The reaction Ru(C6H6)(chd) → Ru(C6H6)* + chd (Ru(C6H6)(chd) = (benzene)(1,3-cyclohexadiene)ruthenium) at a full inhibitor layer of bis(dimethylamino)dimethylsilane (bound by SiMe2(NMe2)2 + H* → SiC4H12N* + C2H7N; 2.1 per nm²), less one molecule per cell, on amorphous SiO2 with 4.1 OH per 100 Å² of surface (1.45 nm² cell, gas at 10 Pa) was studied in transition-state theory on r2SCAN+rVV10 (remark: not checked against measurements; from a constrained structure, not a true saddle; one patch of a glass that a learned potential made; the constraint may raise the top; the reference layer relaxed to a lower form; the slab has a lower form; the true top may be higher; with estimated vibrations), where its log10 A (s⁻¹), reaction from the adsorbed state, 250 °C equals 12.8 and its lg(k/s⁻¹) for the reaction starting from the adsorbed state, 250 °C equals -21.6.

The reaction butanal → C4H7O* + H* (by C-H scission) on bare Ru(0001) surface (1.01 nm² cell, gas at 10 Pa) was studied in transition-state theory on r2SCAN+rVV10 (remark: this method missed its lab check on sticking probabilities), where its log10 A (s⁻¹), reaction from the adsorbed state, 250 °C equals 13.0, its lg(k/s⁻¹) for the reaction starting from the adsorbed state, 250 °C equals 13.0, its log10 of the reverse rate constant in s⁻¹ at 250 °C equals 6.6 and its log10 of the reaction probability per impingement at T = 250 °C equals 0.0.

Within transition-state theory on r2SCAN+rVV10, the reaction SiMe3Cl → SiMe3* + Cl* (SiMe3Cl = chlorotrimethylsilane) on bare W(110) surface (1.13 nm² cell, gas at 10 Pa) (remark: this method missed its lab check on sticking probabilities) is found to have a log10 A (s⁻¹), reaction from the adsorbed state, 250 °C of 12.0 and a lg(k/s⁻¹) for the reaction starting from the adsorbed state, 250 °C of 7.5.

Within transition-state theory on r2SCAN+rVV10, the reaction BuSH → SH* + C4H9* (BuSH = butanethiol) on bare Cu(110) surface (1.08 nm² cell, gas at 10 Pa) (remark: this method missed its lab check on sticking probabilities; with estimated vibrations) is found to have a log10 A (s⁻¹), reaction from the adsorbed state, 250 °C of 13.0 and a lg(k/s⁻¹) for the reaction starting from the adsorbed state, 250 °C of 3.1.

The reaction N-[C6H12BO2]* + MoCl5 → N-MoCl4* + [C6H12BO2]Cl at a full inhibitor layer of pinacolborane (bound by HBpin + H* → BC6H12O2* + H2; 1.7 per nm²), less one molecule per cell, on NH2/NH-terminated amorphous Si3N4 (4.3 NH2/nm², 4.3 NH/nm²) (1.16 nm² cell, gas at 10 Pa) was studied in transition-state theory on r2SCAN+rVV10 (remark: not checked against measurements; its edge-sharing tetrahedra may be unusually reactive; one patch of a glass that a learned potential made; the slab has a lower form; with estimated vibrations), where its log10 A (s⁻¹), reaction from the adsorbed state, 400 °C equals 13.2 and its lg(k/s⁻¹) for the reaction starting from the adsorbed state, 400 °C equals -12.0.

Within transition-state theory on r2SCAN+rVV10, the reaction MoO2Cl2 → MoOCl2* + O* at a full inhibitor layer of 3-hexyne (bound by hexyne → C6H9* + ½ H2; 3.3 per nm²) on bare Mo(110) surface (1.54 nm² cell, gas at 10 Pa) (remark: not checked against measurements; from a constrained structure, not a true saddle; the adsorbed precursor is ionized, so this holds only at about one per cell; the top may be a constrained point on the way into the layer; with estimated vibrations) is found to have a log10 A (s⁻¹), reaction from the adsorbed state, 400 °C of 11.8 and a lg(k/s⁻¹) for the reaction starting from the adsorbed state, 400 °C of 6.2.

The reaction [C5H4N]* + MoF6 → F* + [C5H4N]MoF5* at a full inhibitor layer of pyridine (bound by pyridine → C5H4N* + ½ H2; 4.5 per nm²), less one molecule per cell, on bare TiN(100) (1.78 nm² cell, gas at 10 Pa) was studied in transition-state theory on r2SCAN+rVV10 (remark: not checked against measurements; from a constrained structure, not a true saddle; its electronic state is in doubt; the adsorbed precursor is ionized, so this holds only at about one per cell; the constraint may raise the top; the top lies beyond the product, and no barrier on the way was located; with estimated vibrations), where its log10 A (s⁻¹), reaction from the adsorbed state, 400 °C equals 11.8.

Within transition-state theory on r2SCAN+rVV10, the reaction [C2H3O2]* + HfCp2Cl2 → Cl* + [C2H3O2]Hf(C5H5)2Cl* (HfCp2Cl2 = dichlorobis(cyclopentadienyl)hafnium) at a full inhibitor layer of acetic acid (bound by AcOH + OH* → C2H3O2* + H2O; 6.7 per nm²), less one molecule per cell, on amorphous HfO2 with 6.7 OH per 100 Å² of surface (1.19 nm² cell, gas at 10 Pa) (remark: not checked against measurements; an unconfirmed saddle; one patch of a glass that a learned potential made; with estimated vibrations) is found to have a log10 A (s⁻¹), reaction from the adsorbed state, 250 °C of 13.4 and a lg(k/s⁻¹) for the reaction starting from the adsorbed state, 250 °C of 0.7.